* Co₃NiSi₄ (R3, #146): r2SCAN with the coupling to phonons Sommerfeld constant γ from r2SCAN 10.26 mJ/(mol K²)
* Pd2GeAs (Pmn21): r2SCAN with the coupling to phonons Sommerfeld constant γ from r2SCAN 5.88 mJ/(mol K²)
* LaOsGe₃ (I4mm, #107): r2SCAN with the coupling to phonons Sommerfeld constant γ from r2SCAN 6.37 mJ/(mol K²)
* Sc₃Bi₂Se (Fddd, #70): r2SCAN with the coupling to phonons Sommerfeld constant γ from r2SCAN 7.54 mJ/(mol K²)
* Sc₈AsSe₇ (Fm3̄m, #225): r2SCAN with the coupling to phonons Sommerfeld constant γ from r2SCAN 30.83 mJ/(mol K²)
* MgMo₂N₃ (P6₃/mmc, #194): r2SCAN with the coupling to phonons Sommerfeld constant γ from r2SCAN 6.02 mJ/(mol K²)
* Sc₄SiTe₃ (P2/c, #13): r2SCAN with the coupling to phonons Sommerfeld constant γ from r2SCAN 10.81 mJ/(mol K²)
* Zn4GaAl7 (P3m1): r2SCAN with the coupling to phonons Sommerfeld constant γ from r2SCAN 14.76 mJ/(mol K²)